Calculations on orthorhombic Ag<sub>2</sub>GeS<sub>3</sub> [Cmc2<sub>1</sub>] with DD-r²SCANH with spin-orbit coupling yield an energy by which the lowest direct gap exceeds the band gap with the DD-r2SCANH functional of 0.16 eV.
With DD-r²SCANH, we obtain for orthorhombic Mg<sub>2</sub>VN<sub>3</sub> [Cmc2<sub>1</sub>] an energy by which the lowest direct gap exceeds the band gap with the DD-r2SCANH functional of 0.36 eV.
With DD-r²SCANH, we obtain for chalcopyrite MgSiN<sub>2</sub> an energy by which the lowest direct gap exceeds the band gap with the DD-r2SCANH functional of 0.22 eV.